Simulation summary

hafnia (Pca2_1, No. 29), (Ta_Hf–H_i) defect complex, charge -1, spin 1/2, about C1 symmetry, nucleus: H with 1 Ta at 1.82 Å and 2 Hf at 2.02 to 2.44 Å, part of the defect, 1.82 Å from the atom with the most spin
functional: HSE
remark: the electron may be partly the host's own
isotropic hyperfine constant a of the ¹H nucleus: -26.3 MHz
electron–nuclear dipolar coupling A_dip of ¹H (A∥ = A_iso + 2A_dip): 7.92 MHz
integrated spin magnetization in the atom's Voronoi volume: 0.048 electrons
Ns↑ − Ns↓ in the atom's PAW sphere: -0.007 electrons
p-projected spin magnetization within the atom's PAW sphere: 0.001 electrons